Q: What does HSE06 hybrid DFT give for F on O's site next to F on O's site in cubic Y2O3 (Ia-3) (charge +1, spin 1/2, about C1 symmetry, nucleus: O with 4 Y at 2.19 to 2.33 Å, 2.19 Å from the atom with the most spin) (remark: this charge is never the stable one)?
A: The isotropic ¹⁷O hyperfine coupling a is -14.0 MHz, the axial ¹⁷O hyperfine coupling b (A∥ = a + 2b) is -2.22 MHz, the quadrupole coupling eQVzz/h of ¹⁷O is -0.84 MHz, the field-gradient asymmetry η is 0.51, the net spin on the atom (in its Voronoi cell) is 0.048 electrons and the net s spin on the atom (in its PAW sphere) is 0.002 electrons.

Q: What does CCSD(T)//ωB97X-D3(BJ) give for the gas-phase dissociative ionization e⁻ + SnMe3(NHMe) → SnMe3⁺ + NHMe + 2 e⁻ (remark: not checked against measurements)?
A: The thermochemical threshold energy at 0 K is 9.41 eV.

Task: estimate the ωB97M-V without VV10//ωB97X-D3(BJ) result for gaseous NbF5(NMe3) (name: pentafluoro(trimethylamine)niobium) (remark: not checked against measurements).
Answer: mean static electronic polarizability 13.1 Å³

Task: estimate the harmonic transition-state theory on RPBE//rev-vdW-DF2 result for the decomposition of NiCl2* to NiCl* + Cl* over Ni/Si-terminated NiSi(111) in the presence of coadsorbed CH3 (5.2 nm⁻²) (in-plane cell area 1.16 nm²) (remark: the barrier may be too high, as the path starts above the reactants' lowest state; the layer rearranges into a higher form than its reference, and a lower one may exist).
Answer: log10 of the backward rate constant in s⁻¹ (300 °C, per site at unit coverages) 6.1 and log10 of the reaction probability per collision from the gas (300 °C, if the layer doesn't block it) 0.0

Task: estimate the r2SCAN with HSE06 band edges result for a Re atom occupying a Mg lattice site in ordered Mg0.25Zn0.75Se (P-43m) (ordered structure, atoms exchanged with the bulk elements) (remark: not checked against measurements).
Answer: formation energy with Fermi level in mid gap 5.38 eV and most stable charge with Fermi level in mid gap 1 e

Task: estimate the r2SCAN+rVV10 result for the reaction SiCl4(g) → SiCl3* + Cl* (dissociative adsorption; SiCl3 goes to the Si rest atom and Cl to the Si adatom) at an adatom and the nearest rest atom (bare Si and bare Si) on clean Si(111)-2×2 with adatoms (1.54 nm² cell) (remark: not checked against measurements).
Answer: adsorption energy before reaction (negative if bound) -0.51 eV and reaction energy (from the separated reactants to the product) -2.37 eV

Task: estimate the PBEsol ΔSCF on r2SCAN geometries result for a Ti atom occupying a Hf lattice site neighboring an Al atom occupying a Zr lattice site in ordered Hf0.5Zr0.5O2 (Pc) (polar orthorhombic phase, Hf and Zr in alternate (001) planes, charge -1, atom: Al with 6 O at 1.91 to 2.10 Å, part of the defect) (remark: such values missed their lab check, which had only other elements).
Answer: core-level Al 2p binding-energy shift (relative to Al on Hf's site at charge -1) -0.07 eV

Task: estimate the ωB97M-V/C-PCM//B3LYP-D4 result for aqueous-phase scission of the silicon–oxygen bond in SiH2(GeH3)-OH (a molecular model for SiGe) by the HF2⁻ ion (microsolvated by 3 extra waters, 1 mol/L etchant, associative route) (remark: this method missed its lab check; no saddle was found, so a constrained structure stands in for it).
Answer: Gibbs energy of the first transition state relative to the separated reactants (Si-F forms, 25 °C) 55.0 kJ/mol and Gibbs energy of the third transition state relative to the separated reactants (Si-O breaks, 25 °C) 44.4 kJ/mol

Q: What does r2SCAN+rVV10 with HSE06 band edges give for a C atom occupying a Pb lattice site in B1 PbSe (each chemical potential set to the energy per atom of the pure element) (remark: not checked against measurements)?
A: The formation energy with Fermi level in mid gap is 5.49 eV and the most stable charge with Fermi level in mid gap is 2 e.

Q: What does r2SCAN+rVV10 give for a single Ir adatom on bare C54-TiSi2(001) (remark: a lower site may have been missed; the thin slab distorts; the surface is metastable, as it has a lower form)?
A: The distance to the nearest Si atom (at the easiest hop's saddle) is 2.22 Å, the height above the clean surface's outermost atom (at the easiest hop's saddle) is 1.16 Å, the Bader charge (at the easiest hop's saddle) is -1.46 e and the magnitude of its Hirshfeld spin moment (at the easiest hop's saddle) is 0.00 μB.

Task: estimate the HSE06 ΔSCF on r2SCAN geometries result for a Te atom occupying an As lattice site neighboring a Be atom occupying a Ga lattice site in gallium arsenide GaAs (charge 0, atom: Ga with 3 As at 2.43 Å and 1 Te at 2.67 Å, 2.7 Å from the defect) (remark: such values missed their lab check, which had only other elements; one k-point can split like atoms by about 0.3 eV).
Answer: core-level Ga 2p binding-energy shift (relative to the perfect crystal) 0.23 eV

Task: estimate the r2SCAN+rVV10 result for a Si dangling bond backed by three C near the nitrided SiO2/4H-SiC interface on the polar faces (0.7 Å into the 4H-SiC from interface 1, the Si face, (0001), of 4H-SiC against nitrided SiO2, total charge 0, reaction: Si-H + HCl → Si-Cl + H2) (remark: one path at one site in one model; not checked against measurements).
Answer: forward barrier 1.08 eV